Relaxed structures from a DFT study of the reaction NH* → N* + H* (decomposition of an adsorbed fragment; the group's H moves to a surface Ge atom that is two bonds from its site) bridging the two atoms of one dimer (Si and Si) on otherwise clean Si0.5Ge0.5(001)-2×1, strained to the lattice of Si (−2.0%)

They can include metastable forms and reference structures, such as a clean host or a free molecule. Learned potentials proposed many of the starting structures, and made any amorphous part.

A slab (Ge55H33NSi57), relaxed in r2SCAN+rVV10 with the first 64 atoms held:
146
Lattice="15.3748 0 0 0 15.3748 0 0 0 25" pbc="T T F"
H 1.922 0.803 6.033
H 5.766 0.766 6
H 9.609 0.803 6.033
H 13.453 0.766 6
H 1.922 3.04 6.033
H 9.609 3.04 6.033
H 5.766 3.078 6
H 13.453 3.078 6
H 1.922 4.647 6.033
H 5.766 4.647 6.033
H 9.609 4.61 6
H 13.453 4.61 6
H 1.922 6.884 6.033
H 5.766 6.884 6.033
H 9.609 6.921 6
H 13.453 6.921 6
H 1.922 8.453 6
H 5.766 8.453 6
H 9.609 8.453 6
H 13.453 8.491 6.033
H 13.453 10.728 6.033
H 1.922 10.765 6
H 5.766 10.765 6
H 9.609 10.765 6
H 1.922 12.335 6.033
H 5.766 12.335 6.033
H 9.609 12.297 6
H 13.453 12.335 6.033
H 1.922 14.571 6.033
H 5.766 14.571 6.033
H 9.609 14.609 6
H 13.453 14.571 6.033
Si 1.922 1.922 7.018
Ge 5.766 1.922 7.018
Si 9.609 1.922 7.018
Ge 13.453 1.922 7.018
Si 1.922 5.766 7.018
Si 5.766 5.766 7.018
Ge 9.609 5.766 7.018
Ge 13.453 5.766 7.018
Ge 1.922 9.609 7.018
Ge 5.766 9.609 7.018
Ge 9.609 9.609 7.018
Si 13.453 9.609 7.018
Si 1.922 13.453 7.018
Si 5.766 13.453 7.018
Ge 9.609 13.453 7.018
Si 13.453 13.453 7.018
Si 0 1.922 8.424
Ge 3.844 1.922 8.424
Si 7.687 1.922 8.424
Ge 11.531 1.922 8.424
Ge 0 5.766 8.424
Si 3.844 5.766 8.424
Ge 7.687 5.766 8.424
Ge 11.531 5.766 8.424
Ge 0 9.609 8.424
Si 3.844 9.609 8.424
Si 7.687 9.609 8.424
Si 11.531 9.609 8.424
Ge 0 13.453 8.424
Ge 3.844 13.453 8.424
Si 7.687 13.453 8.424
Si 11.531 13.453 8.424
Si 7.678 0.001 9.785
Si 15.329 0.028 9.806
Ge 7.664 3.82 9.84
Si 11.571 3.849 9.843
Ge 15.324 3.812 9.839
Si 3.877 3.864 9.776
Ge 3.844 7.686 9.82
Ge 11.549 7.717 9.848
Si 15.36 7.686 9.814
Ge 3.86 11.506 9.821
Si 7.705 11.525 9.778
Si 11.543 11.529 9.788
Si 15.356 11.538 9.814
Ge 3.839 -0.001 9.875
Ge 7.687 7.71 9.861
Ge 11.562 15.345 9.857
Si 1.853 0.027 11.147
Ge 1.97 3.812 11.14
Si 1.88 7.715 11.135
Si 1.897 11.514 11.114
Si 9.617 11.507 11.125
Si 9.572 15.357 11.144
Ge 9.633 3.831 11.213
Si 9.625 7.719 11.216
Si 13.487 0.006 11.289
Ge 5.718 3.828 11.295
Si 13.432 3.814 11.291
Ge 5.752 7.686 11.345
Ge 13.497 7.716 11.302
Ge 5.814 11.53 11.26
Ge 13.457 11.567 11.271
Ge 5.804 15.372 11.311
Si 1.925 1.895 12.521
Si 9.603 1.86 12.532
Ge 1.919 5.789 12.528
Si 1.902 9.629 12.456
Si 9.63 9.62 12.538
Ge 1.9 13.445 12.494
Si 9.621 13.431 12.45
Ge 9.609 5.815 12.641
Si 13.442 1.917 12.675
Ge 13.516 5.728 12.734
Si 13.51 9.652 12.708
Si 13.479 13.499 12.716
Ge 5.727 1.913 12.809
Ge 5.748 5.735 12.798
Ge 5.722 9.641 12.781
Ge 5.767 13.433 12.785
Ge 11.475 1.817 14.043
Ge 0.04 1.869 14.031
Si 0.104 9.552 13.985
Ge 11.53 9.597 14.026
Si 3.663 9.705 14.02
Si 7.767 9.698 14.017
Si 7.828 13.394 14.009
Ge 11.443 13.576 13.991
Si 3.692 1.994 14.076
Ge 7.783 2.004 14.144
Si 0.096 5.916 14.105
Si 3.738 13.269 14.077
Si 0.038 13.58 14.07
Ge 3.759 5.625 14.206
Ge 7.717 5.606 14.226
Ge 11.577 5.817 14.186
Si 0.95 3.895 14.837
Si 2.797 7.689 14.797
Si 0.941 11.574 14.772
Si 8.754 15.355 14.838
Si 10.577 3.823 14.866
Ge 2.859 15.309 14.88
Si 8.302 7.709 15.106
Si 8.489 11.542 15.254
Ge 10.917 11.582 15.271
Si 0.568 7.771 15.507
Si 11.211 7.767 15.535
Ge 0.479 0.005 15.686
Ge 3.207 3.741 15.745
Ge 3.213 11.48 15.659
Ge 11.029 15.357 15.694
Ge 8.336 3.783 15.829
N 9.624 7.76 16.048
H 11.464 11.606 16.705

A slab (Ge55H33NSi57), relaxed in r2SCAN+rVV10 with the first 64 atoms held:
146
Lattice="15.3748 0 0 0 15.3748 0 0 0 25" pbc="T T F"
H 1.922 0.803 6.033
H 5.766 0.766 6
H 9.609 0.803 6.033
H 13.453 0.766 6
H 1.922 3.04 6.033
H 9.609 3.04 6.033
H 5.766 3.078 6
H 13.453 3.078 6
H 1.922 4.647 6.033
H 5.766 4.647 6.033
H 9.609 4.61 6
H 13.453 4.61 6
H 1.922 6.884 6.033
H 5.766 6.884 6.033
H 9.609 6.921 6
H 13.453 6.921 6
H 1.922 8.453 6
H 5.766 8.453 6
H 9.609 8.453 6
H 13.453 8.491 6.033
H 13.453 10.728 6.033
H 1.922 10.765 6
H 5.766 10.765 6
H 9.609 10.765 6
H 1.922 12.335 6.033
H 5.766 12.335 6.033
H 9.609 12.297 6
H 13.453 12.335 6.033
H 1.922 14.571 6.033
H 5.766 14.571 6.033
H 9.609 14.609 6
H 13.453 14.571 6.033
Si 1.922 1.922 7.018
Ge 5.766 1.922 7.018
Si 9.609 1.922 7.018
Ge 13.453 1.922 7.018
Si 1.922 5.766 7.018
Si 5.766 5.766 7.018
Ge 9.609 5.766 7.018
Ge 13.453 5.766 7.018
Ge 1.922 9.609 7.018
Ge 5.766 9.609 7.018
Ge 9.609 9.609 7.018
Si 13.453 9.609 7.018
Si 1.922 13.453 7.018
Si 5.766 13.453 7.018
Ge 9.609 13.453 7.018
Si 13.453 13.453 7.018
Si 0 1.922 8.424
Ge 3.844 1.922 8.424
Si 7.687 1.922 8.424
Ge 11.531 1.922 8.424
Ge 0 5.766 8.424
Si 3.844 5.766 8.424
Ge 7.687 5.766 8.424
Ge 11.531 5.766 8.424
Ge 0 9.609 8.424
Si 3.844 9.609 8.424
Si 7.687 9.609 8.424
Si 11.531 9.609 8.424
Ge 0 13.453 8.424
Ge 3.844 13.453 8.424
Si 7.687 13.453 8.424
Si 11.531 13.453 8.424
Si 7.682 0.002 9.79
Si 15.322 0.027 9.812
Ge 7.663 3.822 9.84
Si 11.578 3.849 9.838
Ge 15.333 3.809 9.833
Si 3.879 3.862 9.774
Ge 3.844 7.688 9.818
Ge 11.546 7.718 9.846
Si 15.359 7.689 9.815
Ge 3.862 11.506 9.822
Si 7.702 11.522 9.779
Si 11.546 11.527 9.789
Si 15.358 11.539 9.813
Ge 3.839 0 9.877
Ge 7.682 7.713 9.859
Ge 11.559 15.344 9.86
Si 1.85 0.03 11.147
Ge 1.974 3.81 11.14
Si 1.882 7.724 11.134
Si 1.898 11.519 11.113
Si 9.616 11.521 11.122
Ge 9.64 3.82 11.207
Si 9.622 7.744 11.212
Si 9.575 15.347 11.154
Ge 5.719 3.819 11.295
Si 13.441 3.797 11.279
Ge 5.75 7.696 11.345
Ge 13.489 7.728 11.301
Ge 5.813 11.536 11.263
Ge 13.463 11.576 11.271
Ge 5.806 15.364 11.314
Si 13.478 15.365 11.302
Si 1.927 1.896 12.528
Si 9.605 1.86 12.537
Ge 1.926 5.793 12.514
Si 1.905 9.635 12.459
Ge 1.897 13.449 12.494
Si 9.628 13.426 12.467
Ge 9.594 5.828 12.612
Si 9.627 9.634 12.553
Si 13.443 1.91 12.678
Ge 13.551 5.72 12.697
Si 13.501 9.66 12.711
Si 13.44 13.489 12.745
Ge 5.732 1.907 12.814
Ge 5.737 5.733 12.784
Ge 5.733 9.647 12.786
Ge 5.786 13.433 12.798
Ge 0.036 1.846 14.043
Si 0.1 9.546 13.984
Si 3.669 9.717 14.025
Si 7.774 9.745 14.035
Si 7.848 13.351 14.025
Ge 11.412 13.418 14.047
Ge 11.482 1.785 14.057
Si 3.697 1.996 14.082
Ge 7.794 1.965 14.147
Ge 11.601 5.717 14.131
Si 0.113 5.896 14.092
Ge 11.535 9.851 14.056
Si 3.742 13.275 14.07
Si 0.027 13.562 14.06
Ge 3.754 5.634 14.2
Ge 7.705 5.596 14.211
Si 0.954 3.869 14.836
Si 2.801 7.702 14.798
Si 0.939 11.564 14.775
Si 8.776 15.31 14.847
Si 10.533 3.766 14.877
Ge 2.859 15.309 14.881
Si 8.249 7.719 15.078
Si 11.012 7.79 15.072
Si 8.553 11.544 15.341
Si 0.567 7.757 15.494
Ge 3.211 3.747 15.743
Ge 3.214 11.491 15.659
Ge 11.027 11.614 15.746
Ge 11.045 15.297 15.673
Ge 0.477 15.352 15.687
Ge 8.298 3.771 15.827
N 9.635 7.74 15.966
H 7.773 11.564 16.616

A slab (Ge55H33NSi57), relaxed in r2SCAN+rVV10 with the first 64 atoms held:
146
Lattice="15.3748 0 0 0 15.3748 0 0 0 25" pbc="T T F"
H 1.922 0.803 6.033
H 5.766 0.766 6
H 9.609 0.803 6.033
H 13.453 0.766 6
H 1.922 3.04 6.033
H 9.609 3.04 6.033
H 5.766 3.078 6
H 13.453 3.078 6
H 1.922 4.647 6.033
H 5.766 4.647 6.033
H 9.609 4.61 6
H 13.453 4.61 6
H 1.922 6.884 6.033
H 5.766 6.884 6.033
H 9.609 6.921 6
H 13.453 6.921 6
H 1.922 8.453 6
H 5.766 8.453 6
H 9.609 8.453 6
H 13.453 8.491 6.033
H 13.453 10.728 6.033
H 1.922 10.765 6
H 5.766 10.765 6
H 9.609 10.765 6
H 1.922 12.335 6.033
H 5.766 12.335 6.033
H 9.609 12.297 6
H 13.453 12.335 6.033
H 1.922 14.571 6.033
H 5.766 14.571 6.033
H 9.609 14.609 6
H 13.453 14.571 6.033
Si 1.922 1.922 7.018
Ge 5.766 1.922 7.018
Si 9.609 1.922 7.018
Ge 13.453 1.922 7.018
Si 1.922 5.766 7.018
Si 5.766 5.766 7.018
Ge 9.609 5.766 7.018
Ge 13.453 5.766 7.018
Ge 1.922 9.609 7.018
Ge 5.766 9.609 7.018
Ge 9.609 9.609 7.018
Si 13.453 9.609 7.018
Si 1.922 13.453 7.018
Si 5.766 13.453 7.018
Ge 9.609 13.453 7.018
Si 13.453 13.453 7.018
Si 0 1.922 8.424
Ge 3.844 1.922 8.424
Si 7.687 1.922 8.424
Ge 11.531 1.922 8.424
Ge 0 5.766 8.424
Si 3.844 5.766 8.424
Ge 7.687 5.766 8.424
Ge 11.531 5.766 8.424
Ge 0 9.609 8.424
Si 3.844 9.609 8.424
Si 7.687 9.609 8.424
Si 11.531 9.609 8.424
Ge 0 13.453 8.424
Ge 3.844 13.453 8.424
Si 7.687 13.453 8.424
Si 11.531 13.453 8.424
Si 7.68 0 9.79
Si 15.327 0.029 9.81
Ge 7.669 3.824 9.845
Si 11.575 3.849 9.846
Ge 15.327 3.809 9.841
Si 3.878 3.862 9.774
Ge 3.846 7.688 9.819
Ge 11.543 7.716 9.843
Si 15.363 7.686 9.812
Ge 3.862 11.506 9.821
Si 7.694 11.526 9.778
Si 11.539 11.528 9.784
Si 15.364 11.538 9.809
Ge 7.673 7.712 9.854
Ge 11.561 15.345 9.859
Ge 3.847 15.373 9.88
Si 1.855 0.035 11.146
Ge 1.974 3.81 11.142
Si 1.883 7.72 11.133
Si 1.9 11.518 11.115
Si 9.61 11.53 11.119
Si 9.574 0.007 11.15
Ge 9.642 3.828 11.223
Si 9.613 7.712 11.199
Si 13.482 0.011 11.297
Ge 5.718 3.816 11.291
Si 13.436 3.79 11.295
Ge 13.491 7.7 11.293
Ge 5.808 11.534 11.27
Ge 13.46 11.569 11.254
Ge 5.811 15.366 11.325
Ge 5.75 7.685 11.351
Si 1.924 1.897 12.533
Ge 1.925 5.793 12.518
Si 1.905 9.632 12.457
Si 9.563 9.619 12.507
Si 9.581 13.448 12.459
Ge 1.905 13.452 12.489
Si 9.613 1.871 12.553
Ge 9.603 5.835 12.638
Si 13.413 1.905 12.711
Ge 13.529 5.714 12.725
Si 13.544 9.648 12.675
Si 13.492 13.485 12.707
Ge 5.746 1.91 12.817
Ge 5.757 5.725 12.787
Ge 5.733 9.642 12.79
Ge 5.792 13.427 12.81
Ge 0.029 1.844 14.043
Si 0.11 9.532 13.994
Ge 11.544 9.631 13.962
Si 3.668 9.71 14.023
Ge 11.463 13.633 13.993
Ge 11.433 1.858 14.067
Si 3.704 1.998 14.077
Ge 11.564 5.608 14.143
Si 0.11 5.886 14.093
Si 7.765 9.766 14.058
Si 3.742 13.276 14.072
Si 7.843 13.326 14.066
Si 0.047 13.562 14.064
Ge 7.795 2.023 14.155
Ge 3.764 5.628 14.196
Ge 7.717 5.561 14.221
Si 0.957 3.862 14.84
Si 2.807 7.691 14.798
Si 0.945 11.555 14.773
Si 8.72 15.338 14.828
Ge 10.499 11.606 14.867
Ge 2.865 15.315 14.881
Si 8.213 7.708 15.064
Si 10.975 7.653 15.103
Si 10.789 3.74 15.38
Si 0.572 7.742 15.502
Si 8.225 11.532 15.59
Ge 10.994 0.003 15.693
Ge 3.217 3.746 15.741
Ge 3.215 11.486 15.657
Ge 0.483 15.357 15.69
Ge 8.33 3.774 15.869
N 9.592 7.716 15.977
H 11.557 3.717 16.662
